| formula | symmetry | system | theory | E<sub>vac</sub> − E<sub>VBM</sub> [eV] | experimental value |
|---|---|---|---|---|---|
| AlSc4N5 | I4/m | (100) surface, 6.9 Å film | DFT-r2SCAN | 3.74 | - |
| (001)-oriented scheelite-type zirconium orthogermanate surface | - | 5.3 Å thick film | BLYP | 7.26 | - |
| Sb<sub>4</sub>S<sub>3</sub>Te<sub>3</sub> | Cm, monoclinic | two-dimensional crystal, 2 ML | DFT (LDA) | 5.12 | - |
| 6H-cadmium diiodide | P3m1, trigonal | two-dimensional crystal, 2 ML | r²SCAN+D4 | 6.58 | - |
| (0001)-oriented AlSr<sub>3</sub>N<sub>3</sub> surface | P6<sub>3</sub>/m, hexagonal | 8.0 Å thick film | DFT-PBEsol | 3.44 | - |
| InB2N3 | R-3c | sheet, 1 layer | rev-vdW-DF2 | 5.42 | - |
| cadmium dichloride (CdCl<sub>2</sub>) | - | two-dimensional crystal | LAK | 8.51 | - |
| (10-10)-oriented wurtzite cadmium monosulfide surface | - | 7.1 Å thick film | r²SCAN+D4 | 6.18 | CdS (P63mc): ionisation energy = 7.21 eV |
| (110)-oriented chalcopyrite silver gallium disulfide surface | - | 14.0 Å thick film | r²SCAN+D4 | 6.22 | - |
| In2GaAs3 | Imm2 | (100) surface, 8.5 Å film | DFT-PBE | 4.91 | - |
| SbBr3 | R-3 | sheet, 1 layer | r²SCAN+D4 | 7.14 | - |
| calcium magnesium silicide (CaMgSi) | Pnma, orthorhombic | (010) surface, 4.4 Å thick film | DFT-PBE | 1.95 | - |